We ran DFT-PBEsol on ilmenite-type calcium metaplumbate and found that its B$_0$ is 113 GPa.

We ran DFT-HSE06 on RhWZr$_2$ (#123) and found that its B$_0$ is 180 GPa.

When Ag2GaBS4 (I-4) is calculated with PET-OMAD-S (machine-learned potential), the B$_0$ is 82 GPa.

We ran PET-OMat-S (machine-learned potential) on PtLaTe (#187) and found that its B$_0$ is 83 GPa.

We ran DFT-PBEsol on PtMo$_2$Ti (#40) and found that its B$_0$ is 247 GPa.

We ran DFT-PBEsol on Be$_3$HgS$_3$Se (#160) and found that its B$_0$ is 79 GPa.

We ran MACE-MPA-0 (machine-learned potential) on MgInZr8Au2 (I4/mmm) and found that its B$_0$ is 91 GPa.

We ran HSE06+D3(BJ) on TiHf$_3$N$_4$Br$_4$ (#6) and found that its B$_0$ is 66 GPa.

We ran DFT-r2SCAN on Os$_2$BaO$_6$ (#162) and found that its B$_0$ is 99 GPa.

We ran PET-OMat-S (machine-learned potential) on WLi$_2$OF$_5$ (#8) and found that its B$_0$ is 57 GPa.

When AuVTi$_2$ (#123) is calculated with DFT-PBEsol, the B$_0$ is 158 GPa.

We ran DFT-HSE06 on Na$_2$Zn$_2$GeSn (#187) and found that its B$_0$ is 38 GPa.

When Nb$_3$ZrC$_4$ (#47) is calculated with DFT-PBEsol, the B$_0$ is 298 GPa.

We ran DFT-HSE06 on W$_3$Mo$_3$Nb$_4$Ta$_2$ (#139) and found that its B$_0$ is 249 GPa.

We ran PET-OMAD-S+D3(BJ) (machine-learned potential) on Ag$_2$SrTe$_2$ (#139) and found that its B$_0$ is 62 GPa.

We ran PET-OMat-S (machine-learned potential) on CrFeCoPb (F-43m) and found that its B$_0$ is 114 GPa.

When Zn$_2$Ti$_3$Ge (#123) is calculated with DFT-PBEsol, the B$_0$ is 125 GPa.

When CdBeGe$_2$As$_4$ (#82) is calculated with PET-OMAD-S (machine-learned potential), the B$_0$ is 64 GPa.

We ran DFT-PBEsol on Ba2Ga4Te5Se3 (Pm) and found that its B$_0$ is 26 GPa.

We ran PET-MAD-S 1.6 (machine-learned potential) on Zn$_4$AgAu$_2$ (#166) and found that its B$_0$ is 88 GPa.

When PbGe5Si2 (P3m1) is calculated with PET-OMat-S (machine-learned potential), the B$_0$ is 53 GPa.

We ran DFT-PBEsol on Sn$_2$Pt (#58) and found that its B$_0$ is 80 GPa.

We ran DFT-PBEsol on ZrLuYP$_3$ (#63) (remark: doubtful: it relaxed to a cell whose proportions differ from the given one's by over 8%) and found that its B$_0$ is 111 GPa.

When Hf$_3$SeS$_4$Te (#1) is calculated with rVV10, the B$_0$ is 33 GPa.

When Sn$_2$ZnBeN$_4$ (#82) is calculated with PET-MAD-S 1.6+D3(BJ) (machine-learned potential), the B$_0$ is 160 GPa.

We ran DFT-HSE06 on InSc$_2$Zn (#47) and found that its B$_0$ is 76 GPa.

We ran DFT-PBEsol on Pt$_2$CuNi$_3$ (#12) and found that its B$_0$ is 232 GPa.

When Hf$_4$CO$_3$ (#221) is calculated with SevenNet-l3i5 (machine-learned potential), the B$_0$ is 318 GPa.

We ran DFT-PBEsol on ZnCa$_2$Sr$_3$N$_3$Cl$_3$ (#8) and found that its B$_0$ is 57 GPa.

When CdThNAs (#166) is calculated with DFT-PBEsol, the B$_0$ is 98 GPa.

When TaNbWMo (P4mm) is calculated with DFT-HSE06, the B$_0$ is 250 GPa.

When Al$_3$P$_2$As (#21) is calculated with DFT-PBEsol, the B$_0$ is 82 GPa.